DFT results

Formula  Space group  System  Theory  Remark  ΔE$_{sub}$ [eV]
3R-CuInO$_{2}$  -  Ti substitutional on Cu (Ti$_{Cu}$), 1 out of 7  DFT-PBEsol  -  -0.62
Mo$_{2}$GaC MAX phase  -  Co substitutional on Mo (Co$_{Mo}$), 1 out of 16  r²SCAN-L  doubtful: it includes the strain energy of another functional's geometry  0.55
Ga2PSb  P1  Al substituting for Ga (site 4 of 6), 1 in 12  optB88-vdW  doubtful: it includes the strain energy of another functional's geometry  -0.52
Pb2Sn4S3Se3  P2/m  In substituting for Sn (site 1 of 2), 1 in 8  DFT-PBEsol  -  0.24